Crystal & Space group & Case & Functional & Remark & E$_{form}$ [eV/atom] \\
\hline
Ga$_{2}$TeSe & R3m, no. 160 & sheet, 1 layer thick & r2SCAN+D3(BJ)-ATM & - & -0.48 \\
ScGaO$_{3}$ & C2/m, no. 12 & - & GGA-PBE & - & -2.71 \\
Ba$_{2}$SiGeO$_{6}$ & P2$_{1}$, no. 4 & - & r2SCAN meta-GGA & doubtful: it includes the strain energy of another functional's geometry & -2.89 \\
Ta$_{2}$Se$_{5}$ & Pmmn, no. 59 & - & PET-OMat-S (machine-learned potential) & doubtful: it includes the strain energy of another functional's geometry & -0.46 \\